Calculated properties

Formula  System  Functional  Remark  Fermi contact hyperfine coupling a_iso of ¹⁷O [MHz]  Axial component of the ¹⁷O hyperfine tensor, (A∥ − A_iso)/2 [MHz]
m-HfO2  defect pair of La replacing Hf and C replacing O, charge 0, spin 1/2, on the O site with 4 Hf at a mean 2.20 Å, about C1 symmetry, nucleus: O with 4 Hf at 2.12 to 2.35 Å, 2.6 Å from the atom with the most spin  r2SCAN on HSE06 geometries  in a test radical the isotropic part was over 25% off the all-electron value  -14.2  -4.82